PbCd5S3Se3 (P3m1) / r2SCAN+D3(BJ) / CBM effective mass: 0.25 mₑ
GaBPAs (Pmm2) / DFT-r2SCAN / CBM effective mass: 0.27 mₑ
GeH3Cl (Cmc21), +1% biaxial strain in the (001) plane / rVV10 / CBM effective mass: 0.51 mₑ
Al2GaIn3N6 (Cm) / DFT-PBEsol / CBM effective mass: 0.12 mₑ
PdK2Se2 (Cmc21), on the lattice of K2PdS2 / revTPSS / CBM effective mass: 0.64 mₑ
K2AlGaS4 (C2) / DFT (LDA) / CBM effective mass: 0.41 mₑ
BiHgBaNa (F-43m), +1.5% biaxial strain in the (111) plane / WC (remark: doubtful) / CBM effective mass: 0.33 mₑ
Ne (Im-3m), +2% biaxial strain in the (001) plane / GLLB-SC / CBM effective mass: 0.82 mₑ; vs measured: unstrained Ne (solid, Fm-3m): electron mass = 0.5 m_e (from Wannier series of Xe impurity, impurity exciton spectra)
Pb4CdS5 (I4/mmm) / vdW-DF3-opt1 / CBM effective mass: 0.25 mₑ
NbBi3O7 (C2221), +1.6% biaxial strain in the (010) plane / DFT-PBEsol / CBM effective mass: 0.59 mₑ
SnBaO3 (P4/mmm), on the lattice of BaTiO3 / WC / CBM effective mass: 0.22 mₑ; vs measured: SnBaO3 (cubic perovskite, Pm-3m): electron mass = 0.36 m_e (film, 7.6e+20 carriers per cm³, heavily n-type doped, nonparabolic band)
SiO2 (I-42d), at 6 GPa / rSCAN / CBM effective mass: 0.50 mₑ; vs measured: SiO2 (amorphous): electron mass = 0.5 m_e (film, tunnelling effective mass, thermally grown thin oxide, Fowler-Nordheim tunnelling)
In2Al5As4P3 (R3m) / DFT-PBEsol / CBM effective mass: 0.35 mₑ
Pb5CdSeTe5 (P3m1), -1.6% biaxial strain in the (0001) plane / DFT-PBEsol / CBM effective mass: 0.16 mₑ
Ag3Li2KO6 (C2/m) / DFT-r2SCAN / CBM effective mass: 0.84 mₑ
InSiTe3, 2D slab, +3% biaxial strain in its plane / GLLB-SC / CBM effective mass: 0.36 mₑ
HgCdPb2Se4 (I-42m) / DFT-r2SCAN / CBM effective mass: 0.27 mₑ
GaAlS2Se (Cmc21), +1.6% biaxial strain in the (010) plane / GLLB-SC / CBM effective mass: 0.45 mₑ
Bi2NiRuTi2 (I-42d), +1.6% biaxial strain in the (001) plane / DFT-PBEsol (remark: doubtful: the gap is so narrow that the bands may be inverted) / CBM effective mass: 0.94 mₑ
BaKAs (F-43m) / DFT-r2SCAN / CBM effective mass: 0.25 mₑ
Sn2GeZnSe4 (Pm) / DFT-HSE06 / CBM effective mass: 0.35 mₑ
Sn2ZrPbO6 (P4mm), at 5 GPa / DFT-r2SCAN / CBM effective mass: 0.34 mₑ
CaMgPH (R-3m), +2% biaxial strain in the (0001) plane / HLE17 / CBM effective mass: 0.57 mₑ
ZnCaBaSe3 (P1), P1 order with 67% unlike pairs / DFT-r2SCAN / CBM effective mass: 0.27 mₑ